Simulation summary

Fe8Co2Ga (C2/m) by DFT-r2SCAN → density 8.20 g/cm³, energy above competing phases 26 meV/atom, cohesive energy 4.62 eV/atom, states at Fermi level 0.46 per eV per atom
ScVNi2Sn2 (R3m), (10-14) surface, no spin by DFT-r2SCAN (remark: may be polar) → surface energy 1.80 J/m2
CuInSiS4 (I-4) by DFT-HSE06 → computed band gap 2.81 eV
CaIr2Si2 (I4/mmm), (105) surface plane by DFT-r2SCAN → work function 3.51 eV
Fe5Co6Si (Immm) by DFT-r2SCAN → volume 11.3 Å³/atom
TiO(SO4) (Pnma) by HSEsol → computed band gap 3.78 eV
Zn2SiS4 (I-42m) by B3LYP → computed band gap 4.01 eV
Ti3H4 (Fd-3m) by DFT-r2SCAN → net moment 0.00 μB/atom
GaIrO4 (I4_1md) by r²SCAN, with independent particles → film's extinction coefficient k at 193 nm 1.24, film's refractive index n at 193 nm 2.41, thickness for an optical density of 3 at 193 nm 83 nm
Na4Mn5O12 (C2) by DFT-r2SCAN → volume 11.0 Å³/atom
SrAlSiN3 (P2_1) by strained cells' levels (r²SCAN, without spin-orbit coupling) → holes' deformation potential 2.4 eV
W2Si (I4/mcm) by optB86b-vdW → net moment 0.00 μB/atom